{"formula": "triclinic C8H7ClO2Ru", "sg": "P-1, triclinic", "xc": "HSE06+D3(BJ)", "theoretical direct gap E_g,dir [eV]": 4.025}
{"formula": "MoCo3", "sg": "Pmmn", "xc": "GGA-PBEsol", "reflectivity R(λ = 589 nm) [%]": 68.14, "n at 589 nm": 4.940, "imaginary refractive index (589 nm)": 5.170, "n at 193 nm": 0.875, "imaginary refractive index (193 nm)": 2.376}
{"formula": "Cd7BeS6Se2", "sg": "P3m1", "case": "-1% biaxial strain in the (11-20) plane", "xc": "MACE-MPA-0 (machine-learned potential)", "atomic volume [Å^3/atom]": 25.4}
{"formula": "triclinic ordered Hg0.5Zn0.5Se0.125S0.125Te0.75", "sg": "P1, triclinic", "case": "+3.6% (001) biaxial strain", "xc": "M08-SO", "theoretical bandgap energy [eV]": 1.90}
{"formula": "monoclinic Mg3Zn2CdSe3Te3", "sg": "Cm, monoclinic", "xc": "PET-MAD-S 1.6 (machine-learned potential)", "enthalpy of formation [eV per atom]": -1.00}
{"formula": "monoclinic MoSeTe", "sg": "C2/m, monoclinic", "xc": "rVV10", "Debye temperature (elastic) [K]": 185.6}
{"formula": "monoclinic ordered Hf0.5Zr1.5NiGeSi", "sg": "Cm, monoclinic", "case": "-3% (010) biaxial strain", "xc": "GGA-PBEsol", "atomic volume [Å^3/atom]": 15.5}
{"formula": "MnRu2Sb", "sg": "Fm-3m", "xc": "r2SCAN-L", "total magnetic moment per atom [μ_B/atom]": 1.01}
{"formula": "orthorhombic Li2PdSe2", "sg": "Cmc21, orthorhombic", "xc": "HISS", "theoretical direct gap E_g,dir [eV]": 2.444}
{"formula": "monoclinic CF4", "sg": "C2/c, monoclinic", "case": "at 4 GPa", "xc": "vdW-DF2", "remark": "without LO-TO splitting", "highest-frequency Γ mode without LO–TO splitting [cm^-1]": 1191}
{"formula": "cubic V7Rh", "sg": "Im-3m, cubic", "xc": "HSE", "N(E) within ~0.2 eV of E_F [states/eV per atom]": 0.944, "C11 [GPa]": 302.2, "C12 [GPa]": 191.1, "C44 [GPa]": -79.54}
{"formula": "orthorhombic ordered Zr0.5Ti0.5Si0.75Ge0.25Te", "sg": "Fmm2, orthorhombic", "xc": "OFR2", "remark": "doubtful", "N(E) within ~0.4 eV of E_F [states/eV per atom]": 0.238}
{"formula": "monoclinic Pb5Ge6C", "sg": "Pm, monoclinic", "xc": "PET-OMAD-S (machine-learned potential)", "remark": "doubtful: it relaxed to a cell whose proportions differ from the given one's by over 8%", "Voigt–Reuss–Hill shear modulus [GPa]": 9.11, "isotropic Young's modulus in the Voigt–Reuss–Hill (VRH) scheme [GPa]": 25.24, "polycrystalline Poisson's ratio ν (Hill average)": 0.385, "longitudinal acoustic velocity (polycrystalline average) [km/s]": 2.423, "polycrystalline shear wave velocity [km/s]": 1.046, "Debye temperature (elastic) [K]": 120.9}
{"formula": "monoclinic CsSnH", "sg": "P21/m, monoclinic", "xc": "GGA-PBEsol", "remark": "without LO-TO splitting", "highest-frequency Γ mode without LO–TO splitting [cm^-1]": 1497}
{"formula": "trigonal ZrNb2Si2C5", "sg": "P3m1, trigonal", "case": "P3m1 ordering, 40% unlike pairs", "xc": "HSE", "remark": "doubtful: it includes the strain energy of another functional's geometry", "relative energy vs. the P3m1 ordering with 20% heteroatomic pairs [meV per atom]": 55.16}
{"formula": "tetragonal Au2CdSiS4", "sg": "I-42m, tetragonal", "xc": "MN15-L", "electron effective mass m* [mₑ]": 0.17}